DFT results

Ni3Au (Pm-3m) by PBEsol -> D_calc 12.85 g/cm³, mean nearest-neighbor separation 2.574 Å, lattice parameter a 3.640 Å, average distance from the Ni site to its 12 nearest neighbors 2.574 Å
LaMoP3 (Ama2), at 4 GPa by PBEsol -> D_calc 5.921 g/cm³, mean nearest-neighbor separation 2.521 Å, smallest first-neighbour distance of phosphorus 2.358 Å, longest P–neighbour distance in the first coordination sphere 2.800 Å, dilatation ΔV/V -21.09 %
In4NAs3 (No. 38) by LDA -> D_calc 6.061 g/cm³, mean nearest-neighbor separation 2.383 Å, lattice parameter a 4.044 Å, cell length b 8.188 Å, cell parameter along the c axis 11.55 Å, average distance from the As site to its 4 nearest neighbors 2.589 Å
cubic SnTiO3 by LDA -> D_calc 6.144 g/cm³, mean nearest-neighbor separation 2.096 Å, lattice parameter a 3.871 Å, average distance from the Sn site to its 12 nearest neighbors 2.737 Å
In2S3 (No. 9) by PBEsol -> D_calc 4.272 g/cm³, mean nearest-neighbor separation 2.455 Å, lattice parameter a 11.94 Å, cell length b 6.932 Å, cell parameter along the c axis 7.341 Å, ∠(a, c) of the conventional cell 123.5 degrees [lab value: In2S3 (β, I41/amd): density = 4.61 g/cm³]
NaGaO2 (P63/mmc) by PBE -> D_calc 4.040 g/cm³, mean nearest-neighbor separation 2.066 Å, lattice parameter a 3.068 Å, cell parameter along the c axis 12.58 Å, average distance from the Na site to its 2 nearest neighbors 2.113 Å [lab value: NaGaO2 (β-NaFeO2 type, Pna21): density = 3.91 g/cm³]
TaWC2 (No. 123) by PBE -> D_calc 14.86 g/cm³, mean nearest-neighbor separation 2.210 Å
Sc5VN6 (P-3m1) by PBEsol -> D_calc 4.710 g/cm³, mean nearest-neighbor separation 2.184 Å, lattice parameter a 3.104 Å, cell parameter along the c axis 15.21 Å, average distance from the V site to its 6 nearest neighbors 2.109 Å